According to r2SCAN+rVV10, one CO molecule in a-SiCN:H with 39 at.% H (modeled as Si36N22C28H54) (at one cell's lowest site, centred 2.78 Å from the nearest atom of the undisturbed glass, closest contact C to H 2.69 Å, at rest) (remark: the glass is a bond-switching model; for the intact gas, which may also react with the glass) has a highest harmonic normal-mode frequency of the gas species with the glass network fixed of 2180 cm^-1, a 2nd highest harmonic frequency of the guest (host atoms fixed) of 170 cm^-1, a 3rd highest harmonic vibrational wavenumber of the guest in the rigid glass of 100 cm^-1, a 4th highest harmonic frequency of the guest (host atoms fixed) of 100 cm^-1 and a 5th highest harmonic frequency of the guest (host atoms fixed) of 70 cm^-1.
According to r2SCAN+rVV10, one H2O molecule in silicon (amorphous, hydrogenated, 10 at.% H, cell formula H12Si108) (at one cell's bottleneck, in a ring of 8 Si atoms, centred 1.77 Å from the nearest atom of the undisturbed glass, closest contact O to Si 1.91 Å, at the transition state) (remark: a learned potential made the glass; bonds of the glass change; for the intact gas, which may also react with the glass; a lower path may be missing) has a highest harmonic normal-mode frequency of the gas species with the glass network fixed of 3070 cm^-1, a 2nd highest harmonic frequency of the guest (host atoms fixed) of 2990 cm^-1, a 3rd highest harmonic vibrational wavenumber of the guest in the rigid glass of 1410 cm^-1, a 4th highest harmonic frequency of the guest (host atoms fixed) of 780 cm^-1, a 5th highest harmonic frequency of the guest (host atoms fixed) of 630 cm^-1 and a 6th highest harmonic frequency of the guest (host atoms fixed) of 410 cm^-1.
According to r2SCAN+rVV10, one He atom in Si30C10O55H30 supercell representing OSG (SiCOH) with 1 terminal methyl per 3 Si (at one cell's lowest site, centred 2.77 Å from the nearest atom of the undisturbed glass, closest contact He to H 2.79 Å, at rest) (remark: the glass is a bond-switching model) has a highest harmonic normal-mode frequency of the gas species with the glass network fixed of 90 cm^-1.
According to r2SCAN+rVV10, one CH4 molecule in Si40C44H60 model of a-SiC:H at 42 at% H (at one cell's lowest site, centred 2.24 Å from the nearest atom of the undisturbed glass, closest contact H to H 2.03 Å, at rest) (remark: the glass is a bond-switching model) has a 13th highest harmonic frequency of the guest (host atoms fixed) of 220 cm^-1, a 14th highest harmonic frequency of the guest (host atoms fixed) of 190 cm^-1 and a 15th highest harmonic frequency of the guest (host atoms fixed) of 160 cm^-1.
At the r2SCAN+rVV10 level, one H2 molecule in amorphous silicon oxycarbide with 9% C and no H (modelled as Si42C10O64) (at one cell's lowest site, centred 2.92 Å from the nearest atom of the undisturbed glass, closest contact H to O 2.63 Å, at rest) (remark: the glass is a bond-switching model) shows a highest harmonic normal-mode frequency of the gas species with the glass network fixed of 4350 cm^-1, a 2nd highest harmonic frequency of the guest (host atoms fixed) of 330 cm^-1, a 3rd highest harmonic vibrational wavenumber of the guest in the rigid glass of 260 cm^-1, a 4th highest harmonic frequency of the guest (host atoms fixed) of 210 cm^-1 and a 5th highest harmonic frequency of the guest (host atoms fixed) of 190 cm^-1.
At the r2SCAN+rVV10 level, one NH3 molecule in SiO2 with an amorphous structure (at one cell's bottleneck, in a ring of 9 Si and 9 O atoms, centred 1.99 Å from the nearest atom of the undisturbed glass, closest contact H to O 2.14 Å, at the transition state) (remark: a learned potential made the glass; a lower path may be missing) shows a highest harmonic normal-mode frequency of the gas species with the glass network fixed of 3590 cm^-1, a 2nd highest harmonic frequency of the guest (host atoms fixed) of 3540 cm^-1, a 3rd highest harmonic vibrational wavenumber of the guest in the rigid glass of 3440 cm^-1, a 4th highest harmonic frequency of the guest (host atoms fixed) of 1640 cm^-1, a 5th highest harmonic frequency of the guest (host atoms fixed) of 1620 cm^-1 and a 6th highest harmonic frequency of the guest (host atoms fixed) of 1220 cm^-1.
At the r2SCAN+rVV10 level, one Kr atom in a-SiN:H with 20 at.% H (Si44N62H26 model) (at one cell's bottleneck, in a ring of 9 Si and 9 N atoms, centred 1.71 Å from the nearest atom of the undisturbed glass, closest contact Kr to H 2.30 Å, at the transition state) (remark: the glass is a bond-switching model) shows a highest harmonic normal-mode frequency of the gas species with the glass network fixed of 190 cm^-1 and a 2nd highest harmonic frequency of the guest (host atoms fixed) of 140 cm^-1.
At the r2SCAN+rVV10 level, one Ne atom in amorphous HfO2 (at one cell's lowest site, centred 2.33 Å from the nearest atom of the undisturbed glass, closest contact Ne to O 2.44 Å, at rest) (remark: a learned potential made the glass; bonds of the glass change; a structure isn't fully relaxed) shows a highest harmonic normal-mode frequency of the gas species with the glass network fixed of 250 cm^-1, a 2nd highest harmonic frequency of the guest (host atoms fixed) of 190 cm^-1 and a 3rd highest harmonic vibrational wavenumber of the guest in the rigid glass of 140 cm^-1.
At the r2SCAN+rVV10 level, one H2O molecule in BPSG oxide with atomic ratios B/Si = 3/14 and P/Si = 2/14 (simulation cell Si28B6P4O75) (at one cell's lowest site, centred 2.81 Å from the nearest atom of the undisturbed glass, closest contact H to O 1.88 Å, at rest) (remark: the glass is a bond-switching model) shows a highest harmonic normal-mode frequency of the gas species with the glass network fixed of 3780 cm^-1, a 2nd highest harmonic frequency of the guest (host atoms fixed) of 3650 cm^-1, a 3rd highest harmonic vibrational wavenumber of the guest in the rigid glass of 1640 cm^-1, a 4th highest harmonic frequency of the guest (host atoms fixed) of 600 cm^-1, a 5th highest harmonic frequency of the guest (host atoms fixed) of 410 cm^-1 and a 6th highest harmonic frequency of the guest (host atoms fixed) of 380 cm^-1.
According to r2SCAN+rVV10, one H2O molecule in a-SiCN:H with 21 at.% H (modeled as Si46N32C26H28) (at one cell's bottleneck, in a ring of 9 Si, 4 C and 5 N atoms, centred 1.42 Å from the nearest atom of the undisturbed glass, closest contact H to H 1.71 Å, at the transition state) (remark: the glass is a bond-switching model; for the intact gas, which may also react with the glass) has a 7th highest harmonic frequency of the guest (host atoms fixed) of 320 cm^-1 and a 8th highest harmonic frequency of the guest (host atoms fixed) of 240 cm^-1.
At the r2SCAN+rVV10 level, one Kr atom in amorphous Si28B24N54C8H10 cell representing SiBCN with 8 at.% H (at one cell's lowest site, centred 2.6 Å from the nearest atom of the undisturbed glass, closest contact Kr to H 2.64 Å, at rest) (remark: the glass is a bond-switching model) shows a highest harmonic normal-mode frequency of the gas species with the glass network fixed of 120 cm^-1, a 2nd highest harmonic frequency of the guest (host atoms fixed) of 80 cm^-1 and a 3rd highest harmonic vibrational wavenumber of the guest in the rigid glass of 50 cm^-1.
At the r2SCAN+rVV10 level, one Xe atom in FSG (SiOF) with 7 at.% F (modeled as Si36F8O68) (at one cell's lowest site, centred 3.01 Å from the nearest atom of the undisturbed glass, closest contact Xe to F 3.14 Å, at rest) (remark: the glass is a bond-switching model) shows a highest harmonic normal-mode frequency of the gas species with the glass network fixed of 70 cm^-1, a 2nd highest harmonic frequency of the guest (host atoms fixed) of 60 cm^-1 and a 3rd highest harmonic vibrational wavenumber of the guest in the rigid glass of 30 cm^-1.
At the r2SCAN+rVV10 level, one H2 molecule in Al2O3 with an amorphous structure (at one cell's bottleneck, in a ring of 4 Al and 4 O atoms, centred 1.88 Å from the nearest atom of the undisturbed glass, closest contact H to O 1.99 Å, at the transition state) (remark: a learned potential made the glass) shows a highest harmonic normal-mode frequency of the gas species with the glass network fixed of 4320 cm^-1, a 2nd highest harmonic frequency of the guest (host atoms fixed) of 1220 cm^-1, a 3rd highest harmonic vibrational wavenumber of the guest in the rigid glass of 1000 cm^-1, a 4th highest harmonic frequency of the guest (host atoms fixed) of 820 cm^-1 and a 5th highest harmonic frequency of the guest (host atoms fixed) of 650 cm^-1.
According to r2SCAN+rVV10, one Xe atom in Si27C18O45H54 model of porous organosilicate glass (SiCOH) with two methyls for every three silicon atoms (at one cell's bottleneck, centred 2.39 Å from the nearest atom of the undisturbed glass, closest contact Xe to H 3.01 Å, at the transition state) (remark: the glass is a bond-switching model; the gas only turns or shifts at the saddle; one of the path's saddles is unconfirmed, so the barrier may be too low; the top is approximate, as no saddle converged) has a highest harmonic normal-mode frequency of the gas species with the glass network fixed of 50 cm^-1 and a 2nd highest harmonic frequency of the guest (host atoms fixed) of 40 cm^-1.
According to r2SCAN+rVV10, one He atom in amorphous sp²-bonded BN (at one cell's bottleneck, in a ring of 6 B and 6 N atoms, centred 1.81 Å from the nearest atom of the undisturbed glass, closest contact He to N 2.02 Å, at the transition state) (remark: the glass is a bond-switching model) has a highest harmonic normal-mode frequency of the gas species with the glass network fixed of 950 cm^-1 and a 2nd highest harmonic frequency of the guest (host atoms fixed) of 620 cm^-1.
According to r2SCAN+rVV10, one triplet O2 molecule in OSG (SiCOH) with one methyl group per Si atom (modeled as Si22C22O33H66) (at one cell's lowest site, centred 2.47 Å from the nearest atom of the undisturbed glass, closest contact O to H 2.75 Å, at rest) (remark: the glass is a bond-switching model; the search can miss sites where the gas takes an electron or reacts) has a highest harmonic normal-mode frequency of the gas species with the glass network fixed of 1630 cm^-1, a 2nd highest harmonic frequency of the guest (host atoms fixed) of 90 cm^-1, a 3rd highest harmonic vibrational wavenumber of the guest in the rigid glass of 80 cm^-1, a 4th highest harmonic frequency of the guest (host atoms fixed) of 60 cm^-1, a 5th highest harmonic frequency of the guest (host atoms fixed) of 50 cm^-1 and a 6th highest harmonic frequency of the guest (host atoms fixed) of 40 cm^-1.